First-principles data

N on O's site in a stack of amorphous HfO2 between W(110) electrodes, 1.1 Å from the electrode's outer plane at interface 1, at a site bonded to 1 Hf + 3 W, 8.8×10¹³ per cm² by r2SCAN meta-GGA (remark: one site in one model) -> number of Bader electrons that the electrode gains from the defect -0.27, length of the N atom's shortest bond, to W 2.04 Å, Bader charge of the N atom -1.63 e
C on O's site in a stack of monoclinic HfO2(010) between TiN(001) electrodes with 7.5 more O per nm², 1.0 Å from the electrode's outer plane at interface 1, at a site bonded to 1 Hf + 1 Ti, 9.4×10¹³ per cm² by HSE06 hybrid DFT (remark: one site in one model; the defect moves or rebonds away from this site) -> number of Bader electrons that the electrode gains from the defect 1.21, Bader charge of the C atom 0.27 e
Ti_Zr substitutional defect in the TiN(001)/m-ZrO₂(010)/TiN(001) heterostructure, 2.0 Å from the electrode's outer plane at interface 1, at a site bonded to 1 N + 6 O, 9.2×10¹³ per cm² by HSE06 hybrid DFT (remark: one site in one model) -> number of Bader electrons that the electrode gains from the defect -0.26, Bader charge of the Ti atom 2.16 e
H_O in orthorhombic Hf₀.₅Zr₀.₅O₂ between TiN(111) electrodes with 5.6 extra O per nm², 1.2 Å from the electrode's outer plane at interface 2, at a site bonded to 3 Ti + 1 Zr, 6.3×10¹³ per cm² by DFT (PBEsol) (remark: one site in one model) -> number of Bader electrons that the electrode gains from the defect 0.36, Bader charge of the H atom -0.71 e
La replacing Al in the Mo(110) / a-Al₂O₃ / Mo(110) stack with 6.2 O atoms per nm² in excess, 2.4 Å from the electrode's outer plane at interface 1, at a site bonded to 5 O, 8.9×10¹³ per cm² by DFT (PBEsol) (remark: one site in one model) -> number of Bader electrons that the electrode gains from the defect 0.03, Bader charge of the La atom 1.90 e